Calculated properties

With r²SCAN, we obtain for dicalcium stannate (Ca2SnO4) (#55) (-3% equibiaxial strain in (001)) a calculated minimum direct band gap of 3.542 eV. Measurements on unstrained Ca2SnO4 (Pbam) find a band gap of 5.05 eV. With DD-r²SCANH, we obtain for B2AsSb (#115) a calculated minimum direct band gap of 1.472 eV.